Simulation summary

- Ca₃Ni₂O₅ [No. 71]: r2SCAN mean atomic volume 11.7 Å^3/atom